| compound | space group | theory | DOS at the Fermi level (SOC included) [per eV per atom] |
|---|---|---|---|
| Tl3TeS3 | C2/m, monoclinic | r2SCAN+rVV10 | 0.08 |